Calculated properties

r²SCAN+rVV10 gives the reaction MoF6 → MoF5* + F* (dissociative adsorption) on Ta(110) clean surface (slab model with a 1.23 nm² lateral cell) (remark: other bonds change too; the path was followed in a higher electronic state) a zero-point energy correction to the reaction energy from the separated reactants to the product of -0.05 eV. RPBE-D3//r²SCAN+rVV10 gives SiH3(NMe2) adsorbed on β-Si3N4(10-10) with 4.5 NH2 and 4.5 NH per nm² (coverage 0.76 per nm², intact) (remark: not checked against measurements) an electronic adsorption energy ΔE_ads, exothermic negative of -0.55 eV. LAK on r²SCAN geometries predicts that an O atom (bonded to 1 In and 3 Zn; 3.10 Å from the defect) at interstitial H (charge +1; as a hydroxyl; nearest metals Zn at 2.4 Å, Zn at 2.4 Å, Zn at 2.5 Å, Zn at 2.8 Å and Zn at 2.8 Å) in non-crystalline In-Zn oxide of metal composition In:Zn = 1:5 (remark: such values missed their lab check; a learned potential made the glass) has a ¹⁷O NMR quadrupolar coupling parameter C_Q of 1.40 MHz. r2SCAN predicts that an O atom (bonded to 2 In and 1 Ga; 3.16 Å from the defect) at an O vacancy (charge +2; the missing O was bonded to 1 In and 2 Ga; nearest metals Ga at 2.6 Å, In at 2.7 Å, In at 2.9 Å, Ga at 2.9 Å and Ga at 3.5 Å) in non-crystalline In-Ga oxide of metal composition In:Ga = 2:1 (remark: such values missed their lab check; a learned potential made the glass; includes a lasting rearrangement of the glass) has a ¹⁷O NMR quadrupolar coupling parameter C_Q of 5.62 MHz and a quadrupolar asymmetry of 0.33. r2SCAN gives an O atom (bonded to 3 In and 1 Zn; 3.71 Å from the defect) at an O vacancy holding two H (charge +2; as one H on metal and a hydroxyl; the missing O was bonded to 3 In and 1 Zn; nearest metals In at 2.1 Å, In at 2.3 Å, Zn at 2.3 Å, In at 2.6 Å and Ga at 3.3 Å) in amorphous In-Ga-Zn oxide (In:Ga:Zn = 4:1:1) (remark: such values missed their lab check; a learned potential made the glass; the sign means little, as η is near 1) a ¹⁷O NMR quadrupolar coupling parameter C_Q of 2.31 MHz and a quadrupolar asymmetry of 0.96. ωB97M-V//ωB97X-D3(BJ) gives the homogeneous gas reaction in which SnH(CH₃)₃ and SiH₄ swap ligands to yield SnH₂(CH₃)₂ and SiH₃CH₃ a κ_Eckart (highest TS, 100 °C) of 1.1, a κ_Eckart (highest TS, 200 °C) of 1.1, a κ_Eckart (highest TS, 300 °C) of 1.1 and a κ_Eckart (highest TS, 400 °C) of 1. r²SCAN on r²SCAN+rVV10 geometries gives a surface Ni atom (bonded to 4 Si, and to I and Hf of the adsorbate; 0.2 Å above the adsorbate-free surface's top heavy atom) beside reacted HfI4 (split into HfI2 (on Ni and Si), I (on Ni) and I (on Si)) on bare NiSi (010) substrate (Pnma axes, b < a, c) (coverage = 0.89/nm2) (remark: the thin slab distorts; the surface is metastable, as it has a lower form; other products may be lower) an atoms-in-molecules (AIM) charge on Ni in the ground state of -0.45 e and a net Bader charge of the core-ionized nickel atom, core-hole charge included of -0.07 e. rev-vdW-DF2 predicts that the reaction 1/2 [ScI3]2(g) + 7/2 Si2Cl6(g) → ScSi(s) + 3 SiCl4(g) + 3 SiCl3I(g) (remark: this method missed its lab check, putting depositions too far uphill) has an electronic energy change of the reaction, ΔE of 1.16 eV, a reaction free energy at 200 °C with each gas at 1 bar of -0.06 eV, a reaction free energy at 300 °C with each gas at 1 bar of -0.28 eV and a reaction free energy at 400 °C with each gas at 1 bar of -0.50 eV. rev-vdW-DF2 gives an ordered monolayer of the aminosilane C14H16F17NSi (O-H* + R-SiMe2(NMe2) → O-SiMe2R* + HNMe2, R = 1H,1H,2H,2H-perfluorodecyl) on hydroxylated monoclinic HfO₂(001) surface carrying 7.6 bridging OH per nm² (Γ = 2.53 molecules nm⁻², 2/cell) (remark: not checked against measurements) an energy change per molecule on reaction of the gas with the uncoated surface (negative if energy is released) of -1.33 eV and a SAM formation energy per area vs the unfunctionalized surface and gas-phase precursor (favorable when negative) of -3.4 eV/nm². r²SCAN with half a core hole predicts that an O atom (neighbours Zn at 1.96 Å (which has 5 O), In at 2.09 Å (5 O), In at 2.14 Å (5 O), In at 2.40 Å (6 O)) in amorphous In-Ga-Zn oxide (In:Ga:Zn = 5:1:6) (defect-free, quenched sample 7, rearranged to a lower form, 1 eV broadening, energy scale calibrated to ZnO's measured peak) (remark: not checked against measurements; a learned potential made the glass) has an O K-edge XAS peak cross-section (1st of 6 peaks) of 0.87 Mb, an O K-edge XAS peak cross-section (peak 2 of 6) of 0.77 Mb, an O K-edge XAS peak height (absolute cross section, 3rd of 6 peaks) of 0.92 Mb, an O K-edge XAS peak cross-section (peak 4 of 6) of 0.79 Mb, an O K-edge XAS peak cross-section (peak 5 of 6) of 0.57 Mb and an O K-edge XAS peak cross-section (peak 6 of 6) of 0.43 Mb. G0W0@r²SCAN + r²SCAN relaxation energies gives the Ptᵢ defect in ordered Ga₀.₂₅Al₀.₇₅P (P4̄3m, #215) (alloy with ordered site occupancies) (remark: a lower state may be missing; spin-orbit coupling matters here, and is left out; less sure for a partly filled d or f shell; a charge may not be stable; not converged with the cell's size; not checked against measurements) a charge-state transition level (2+/+) referenced to the VBM of 0.21 eV. r2SCAN gives the recoil ejection of TiH from the surface of H-modified TiN(100) (11.2 H nm⁻² added to the bare surface) (TiH pushed outward along the surface normal as a whole, 4 Ti-N and 1 Ti-H bonds to the substrate, Ti 2.67 Å under the highest atom, 0.71 nm² surface cell, 0 K) a mean partial charge from Bader analysis on the nitrogen attached to it before momentum transfer of -1.73 e. r²SCAN+rVV10//rev-vdW-DF2 gives adsorbed Ti(CH₃)Cl₃ on the silicon-terminated (111) surface of C54-phase TiSi₂ already bearing 17.6 hydrogen adatoms per square nanometer (slab area 1.36 × 10⁻¹⁴ cm² per cell) (remark: the same calculation in rev-vdW-DF2 missed its lab check on clean surfaces; the surface itself rearranges; the layer rearranges into a higher form than its reference, and a lower one may exist; it may split as it lands; the layer has a lower arrangement that the search missed; the search may have missed a lower arrangement of the layer; may include a further rebuilding of the surface) an adsorbate binding energy (negative = attractive) of -0.81 eV. ωB97M-V//r²SCAN+rVV10 predicts that the ligand transfer F* + SiCl4 → Cl* + SiFCl3, which hands Cl to a top In atom (originally bonded to 6 F; already with 1 Cl in place of as many F) on InF₃(011̄2) facet (periodic surface cell, 1.17 nm² in area) (remark: not checked against measurements) has an adsorption energy of the reactant in the initial state, negative when bound of -0.49 eV and an energy of reaction from isolated reactants to desorbed products, with the surface in its most stable structure found of -0.52 eV. r²SCAN+rVV10 predicts that (EtCp)2Ru adsorbed on clean W(110) (coverage 0.88 × 10¹⁴ cm⁻², molecular state) (remark: partly dissociated, with a bond stretched by over 18%) has a work function shift upon adsorption of -1.47 eV. optB88-vdW//rev-vdW-DF2 predicts that the reaction Rh(MeCp)(chd)* → Rh(cyclo[CH2CHCHCHCHCH])(MeCp)* + H* on Rh(211) precovered with 11.2 H per nm² (1.78 nm² cell, chd: 1,3-cyclohexadiene) (remark: the same calculation in rev-vdW-DF2 missed its lab check on clean surfaces' barriers; the barrier may be too low, as DFT didn't follow the whole path; DFT didn't follow the whole path) has an ETS − E(gas-phase reactant) of -1.94 eV. transition-state theory on PBEsol with r²SCAN+rVV10's prefactor gives a single Sb adatom on monolayer 1T-SnS2 (remark: the same calculation in r2SCAN+rVV10 missed its lab check on barriers) a per-path rate constant for hopping in the lowest-barrier direction at 25 °C of 2.1e+08 s⁻¹, a per-path rate constant for hopping in the lowest-barrier direction at 100 °C of 1.8e+09 s⁻¹, a per-path rate constant for hopping in the lowest-barrier direction at 250 °C of 2.1e+10 s⁻¹ and a per-path rate constant for hopping in the lowest-barrier direction at 400 °C of 8.1e+10 s⁻¹. HSE06 gives a near-interface In vacancy at HfO₂ on In-terminated InAs(001) (at a depth of 0.2 Å in InAs from interface 2 with HfO₂, bottom InAs(001) face with cation termination, site with bonds to 2 As and 3 O) (remark: one site in one model; the carrier is trapped on other atoms nearby; the defect moves or rebonds away from this site; this method missed its lab check) an isotropic In-115 hyperfine coupling constant of the atom with the largest spin density, charge state 0 of 2645.4 MHz. ωB97M-V//ωB97X-D3(BJ) predicts that the gas-phase dissociation InCl2(hfac)⁺ → InCl(hfac) + Cl⁺ (hfac: hexafluoroacetylacetonato) (remark: not checked against measurements) has a reaction energy for dissociation at 0 K of 7.06 eV. DD-r²SCAN gives the Au_Ti defect in tetragonal strontium titanium oxide (I4/mcm, #140) (total magnetic moment 1 μB for q = 0 and 0 μB for q = -1) (remark: one charge is never the lowest (negative U); depends on the cell's size; may include a distortion of the host itself; such values missed their lab check) a Franck–Condon energy EFC in final charge state 0, from the ground-state geometry of initial charge state -1 of 1.20 eV, a Huang-Rhys parameter for charge state 0, from the relaxed geometry of charge state -1 of 46, an effective phonon energy ħΩ in charge state 0, along the 0/-1 configuration coordinate of 21 meV, a Franck–Condon energy EFC in final charge state -1, from the ground-state geometry of initial charge state 0 of 1.25 eV, a Huang-Rhys parameter for charge state -1, from the relaxed geometry of charge state 0 of 48 and an effective phonon energy ħΩ in charge state -1, along the 0/-1 configuration coordinate of 21 meV. optB88-vdW//rev-vdW-DF2 gives the reaction AlH(CH3)2* → AlH(CH3)* + CH3* on Al/Rh-terminated RhAl(110) precovered with 3.0 CH2CHCH2 per nm² (1.01 nm² cell) (remark: the same calculation in rev-vdW-DF2 missed its lab check on clean surfaces' barriers; the saddle has no imaginary mode on a rigid slab) an activation energy (Ea) relative to the adsorbed reactant state of 0.99 eV, an activation barrier for the back reaction starting from separately adsorbed products of 0.81 eV and an ETS − E(gas-phase reactant) of -1.36 eV. harmonic transition-state theory on optB88-vdW//rev-vdW-DF2 predicts that CH₃OH* → CH₂OH* + H* on Ru(0001) at a MeCp precoverage of 1.9 nm⁻² (slab area 1.59 × 10⁻¹⁴ cm² per cell) (remark: the same calculation in rev-vdW-DF2 missed its lab check on clean surfaces' barriers; any barrier to entering the layer is left out) has a decadic logarithm of the reactive sticking coefficient at 300 °C in the absence of blocking by the layer of -4.2. HSE06 predicts that the Ga_Mg-Sc_Mg complex in magnesia (MgO) (Fm3̄m, #225) (charge +1, spin 1/2, about C2v symmetry, nucleus: Sc with 6 O at 2.09 to 2.12 Å, part of the defect, 3.07 Å from the atom with the most spin) (remark: transition-metal guests' couplings missed their lab check; this charge is never the stable one) has an A(⁴⁵Sc) principal value of smallest magnitude of 4.31 MHz, a middle-magnitude principal ⁴⁵Sc HFCC of 4.71 MHz, a scandium-45 principal hyperfine parameter of greatest magnitude of 6.23 MHz and a core contribution to the ⁴⁵Sc Fermi contact term of 0.61 MHz. DD-r²SCAN predicts that the P_N-V_Ga complex in wurtzite gallium(III) nitride (total magnetic moment 1 μB for q = 0 and 0 μB for q = -1) (remark: the same atoms are lower as another defect; it has rearranged away from the named sites; a lower electronic state was found; one vibration describes it poorly; such values missed their lab check) has a Huang-Rhys parameter for charge state 0, from the relaxed geometry of charge state -1 of 50, an effective phonon energy ħΩ in charge state 0, along the 0/-1 configuration coordinate of 41 meV, a Huang-Rhys parameter for charge state -1, from the relaxed geometry of charge state 0 of 30, an effective phonon energy ħΩ in charge state -1, along the 0/-1 configuration coordinate of 30 meV and an emission FWHM at 0 K for hole capture in charge state -1 of 0.31 eV.